DFT results

the (100) ordered PtGe0.5Si0.5 surface (Pmma, no. 51) (film 9.9 angstroms in thickness) was studied in DFT-PBEsol (remark: doubtful: it includes the strain energy of another functional's geometry), where its γ_surf equals 0.96 J/m2.
Within SevenNet-l3i5 (machine-learned potential), the (100) surface of rhodium nickel arsenide RhNiAs (P4/nmm, no. 129) (film 5.3 angstroms in thickness) is found to have a γ_surf of 1.19 J/m2.
Within DFT-PBE, the (010) surface of palladium nickel silicide PdNiSi2 (P21/m, no. 11) (film 3.4 angstroms in thickness) is found to have a γ_surf of 1.44 J/m2.
The (110) surface of tantalum tungsten oxide TaWO4 (I41md, no. 109) (film 7.4 angstroms in thickness) was studied in DFT-r2SCAN (remark: doubtful: it includes the strain energy of another functional's geometry), where its γ_surf equals 1.50 J/m2.